Compound & Symmetry & Case & Functional & Remark & Result \\
\hline
FeSbO4 & F222 & neutral Sb vacancy, 36-atom cell & r2SCAN & - & average outward movement of the atoms coordinating the defect site 0.222 angstrom; largest host-atom relaxation distance 0.560 angstrom \\
hafnium tantalum carbide Hf2Ta3C5 & No. 71 & - & PBEsol & - & V/N 11 Å³/atom \\
Hf3S5Se & No. 156 & neutral Se vacancy (V_Se), 36-atom supercell, referenced to the pure elements & PBE+D3(BJ) & doubtful & E_form 3.7 eV \\
VOCl & No. 59 & Co incorporated on the vanadium sublattice (Co_V), 25% Co-doped & vdW-DF-C09 & - & density of states within about 0.4 eV of the Fermi energy 0.706 states/eV per atom; DOS spin polarization near E_F 43.37 %; net magnetic moment of the simulation cell (spin only) 7.441 μ_B; largest local spin magnetic moment μ_spin 2.291 μ_B \\
ordered LiTa0.5Nb0.5O3 & No. 146 & - & PBEsol & - & ΔE_f -2.8 eV/atom \\
CuPt-ordered InGaSb2 & R3m & Cd substituting for In, 1 in 7 & PET-OMat-S (machine-learned potential) & - & substitution energy 0.4 eV \\
Ti4Al2CN & No. 164 & (10-10) facet, d_slab = 5.2 Å & PET-OMat-S (machine-learned potential) & - & surface energy 2.3 J m⁻² \\
TiFeCo2 intermetallic & No. 225 & - & PBE & doubtful & density of states within about 0.4 eV of the Fermi energy 0.887 states/eV per atom; DOS spin polarization near E_F -15.31 % \\
MoReS2Te2 & No. 8 & 2D sheet, 2 layers thick & PBE+D3(BJ) & - & density of states within about 0.2 eV of the Fermi energy 0.431 states/eV per atom \\
NiCuAl intermetallic & No. 156 & (11-20) facet, d_slab = 4.0 Å & PBEsol & - & density of states within about 0.2 eV of the Fermi energy 0.762 states/eV per atom \\
HfSiC2 & No. 8 & Nb incorporated on the Hf sublattice (Nb_Hf) (site 1 of 2), -1.5% biaxial strain in the (11-20) plane (indexed on the ordered cell), 1 in 8 & PBEsol & - & net magnetic moment of the simulation cell (spin only) 0.996 μ_B; largest local spin magnetic moment μ_spin 0.168 μ_B \\
ordered Co2As0.25P0.75 & No. 6 & - & PBEsol & - & mean bond length at the P site for 9-fold coordination 2.292 angstrom; mean bond length at the As site for 9-fold coordination 2.371 angstrom \\